Simulation summary

PbCdSn2SeS3 (space group Cm) was studied in DFT (PBEsol), where its calculated band gap equals 0.3 eV.
the AsMgPt(110) surface (space group F-43m) (10.7 Å slab) was studied in r2SCAN+SOC, where its density of states within about 0.2 eV of the Fermi energy equals 0.370 states/eV per atom.
A Ga dopant on a Sn site in CuSn$_2$ (space group Fm-3m) (1/16 substitution) was studied in optB88-vdW (remark: doubtful), where its density of states within about 0.4 eV of the Fermi energy equals 0.462 states/eV per atom.
Within hybrid DFT (HSE06), NaZrS2 (space group R-3m) (remark: doubtful: it includes the strain energy of another functional's geometry) is found to have a formation energy per atom of -1.7 eV per atom.